DFT results

formula; space group; case; experiment; functional; remark; result
Nb3Tc2; I4/mmm; -; -; r2SCAN+rVV10; -; volume 16.3 Å³ per atom
Ba₃O₉Sc₄; R3̄m; -; -; r2SCAN+rVV10; -; "shear modulus 70 GPa; Young's modulus 179 GPa"
LuNiSn₂; C2/m; spin polarization neglected; -; r²SCAN; -; formation energy -0.38 eV per atom
NaDyTi2O6; Imm2; -; -; r2SCAN+U; 4f moments left out; net magnetic moment 0.00 μB per atom
CrF₃; Imma; -; -; r2SCAN+U; -; calculated band gap 3.38 eV
SSb₂Sc₃; P3̄m1; -; -; r²SCAN; -; volume 22.7 Å³ per atom
AlSb (110); F4̄3m; -; ionisation energy = 5.15 eV (single crystal, (110) face, photoelectric threshold); r²SCAN; -; ionization potential 5.08 eV
F₆PbSi (112̄3); R3̄; -; -; r²SCAN; -; surface energy 0.34 J/m²
orthorhombic Sr2Si; Pnma; -; -; GLLB-SC; -; calculated excess of the least direct gap over the band gap in GLLB-SC 0.00 eV
Li₃Ni₈Tm; R3m; -; -; r²SCAN; -; volume 12.6 Å³ per atom
La₁₂Ni₆Te (211); Im3̄; spin polarization neglected; -; r²SCAN; -; surface energy 0.77 J/m²
RbSc5S8; C2/m; -; -; diffusion Monte Carlo on cohesion (with LDA's fixed nodes, against r2SCAN); -; correction by diffusion Monte Carlo to the cohesive energy -0.10 eV per atom
AuI₄In; P2₁/m; -; -; r2SCAN+rVV10; -; formation energy -0.36 eV per atom
C₄TaTi₃; Pm3̄m; -; -; PBEsol+DMFT at 600 K with a fixed double counting, paramagnetic; -; "paramagnet's gap by DMFT 0.0 eV; mass enhancement by DMFT 1.10; electronic heat capacity coefficient γ by DMFT, per formula unit 4.7 mJ/(mol K²); instantaneous local moment by DMFT 1.496 μB; lasting local moment by DMFT 0.00 μB"
Ga₂O₇Si₂; C2/c; -; -; r²SCAN; -; net magnetic moment 0.00 μB per atom
FeMn₆N₂Zn; P4/mmm; -; -; r²SCAN; -; bulk modulus 124 GPa
Ge₂Ni₂Y; I4/mmm; -; -; r²SCAN; -; "density 7.34 g/cm³; energy above competing phases -44 meV/atom; cohesive energy 4.95 eV/atom; states at Fermi level 0.61 per eV per atom"
Ge₂LaPdRh; P4/nmm; -; -; the RPA on formation and cohesion (on r2SCAN's orbitals); -; formation energy by the RPA -0.868 eV per atom
AlCa₂Zn₇; P4̄m2; -; -; r²SCAN; -; formation energy -0.27 eV per atom
zinc blende BiGa; -; -; -; r2SCAN+D4; -; volume 31.6 Å³ per atom
GaHo₂Si; P2₁/m; -; -; r²SCAN; -; "shear modulus 62.4 GPa; Young's modulus 151 GPa"
B₈Mn₃Mo₃; Pmm2; -; -; r²SCAN; -; "largest atomic moment 3.00 μB; magnetisation 0.00 T; size of the spin polarisation at Fermi level 0.00 %; lead of parallel spins over the best other order -12 meV per magnetic atom"
ordered Sc₂Te₂.₅Se₀.₅; C2/m; -; -; r²SCAN; -; bulk modulus 39 GPa
alpha′-NaO₅V₂; -; -; -; r²SCAN; -; "largest atomic moment 0.36 μB; magnetisation 0.00 T; lead of parallel spins over the best other order -12 meV per magnetic atom"
CGaMn₂ MAX phase; P6₃/mmc; -; -; r²SCAN; -; net magnetic moment 0.00 μB per atom
Ga₂MnRu; P4/mmm; -; -; PBEsol+DMFT at 600 K with a fixed double counting; -; "magnetic ions' share of the states at the poorer edge of the gap by DMFT, taken as 0 if there is no gap or a wide band sets it 0.00 %; mean lasting moment of the Mn atoms by DMFT 2.77 μB"
double perovskite MnNiO₆Sc₂; -; -; -; r2SCAN+U; -; formation energy -2.78 eV per atom
CdLi₂O₂; P3̄m1; -; -; r²SCAN; -; volume 10.1 Å³ per atom
Zr3C2Bi; P63/mmc; -; -; r²SCAN; -; "ratio of the density of states at the Fermi level to its mean on the fuller side 0.622; mean density of states on the fuller side 0.51 per eV per atom"
BCl₃; P6₃/m; scheme: MBD, parts: molecules; -; HSE06+MBD; -; lattice energy in HSE06+MBD 28.1 kJ/mol
In₂SSe₂; I4₁md; -; -; r²SCAN; -; "density 4.09 g/cm³; energy above competing phases 53 meV/atom; cohesive energy 3.23 eV/atom"
Ba₂NdO₆Ru (111); C2/m; -; -; r²SCAN; -; surface energy 1.09 J/m²